Simulation summary

When Si substituting for P in As3P (space group R-3m) (1 in 8) is calculated with PET-OMat-S (machine-learned potential), the substitution energy is 0.1 eV. When a substitutional Nb impurity at the Ta site in TaSi2 (tantalum disilicide) (space group P3112, No. 151) (1/9 substitution) is calculated with GGA-PBEsol, the substitution energy is -0.3 eV. We ran PBE+D3(BJ) on a substitutional Ge impurity at the Bi site in cubic sodium bismuthide (1/8 substitution) (remark: doubtful: it includes the strain energy of another functional's geometry) and found that its substitution energy is 1.7 eV. When a substitutional Se impurity at the Cl site in TlCl (thallous chloride) (space group Cmcm, No. 63) (1/12 substitution) is calculated with SevenNet-0 (machine-learned potential), the substitution energy is 1.7 eV.